First-principles data

## chemisorbed atomic N layer on the Ru(10-10) surface, θ_N = 10.1 atoms/nm²
BEEF-vdW on rescaled rev-vdW-DF2 geometries results
remark: the same calculation in rev-vdW-DF2 missed its lab check on pure metals; metastable, as a structure with two adatoms bonded lies lower
E_ads per N atom vs. gas-phase NH3 − (3/2) H2, negative when exothermic: 0.63 eV